Computed values

Compound & Symmetry & System & Method & Electron work function [eV] \\
\hline
tin ditelluride & R-3m & nanosheet, 2 layers & LDA & 5.25 \\
MgYAuCu & F-43m & (110) slab, 9.5 Å film & r²SCAN+D3(BJ) & 3.27 \\
CaPdNiAl5 & Imm2 & (010) surface, 10.9 Å film & r2SCAN & 4.09 \\
FePd$_2$Zn & - & (110) thin film, about 8 Å thick, with Ga for the outermost Zn & HSE06 & 4.45 \\
Si$_2$Te & Cmcm & nanosheet, 3 layers & rVV10 & 4.11 \\
Cu2VS4 & - & Cl substituting for S in a sheet, 1 in 16 & HSE06 & 6.20 \\
Sc$_2$Au$_2$Zn$_3$ & - & (100) thin film, about 9 Å thick (on the ordered crystal's own axes), with Ag for the outermost Au & vdW-DF-C09 & 3.19 \\
SrAuCuGe$_2$ & I-4m2 & (100) slab, 6.5 Å film & r2SCAN & 3.89 \\
VNbO$_4$ & P2/c & (001) slab, 10.0 Å film & LDA & 4.86 \\
ZrPd$_2$Al$_5$ & - & (100) thin film, about 10 Å thick (on the ordered crystal's own axes), with Cd for the outermost Al & HSE06 & 4.29 \\
Mg$_4$Zn$_3$ & P6$_3$/m & (0001) slab, 9.2 Å film & optPBE-vdW & 3.96 \\
Fe$_2$Sb$_3$ & R-3c & (10-11) slab, 7.8 Å film & AM05 & 4.33 \\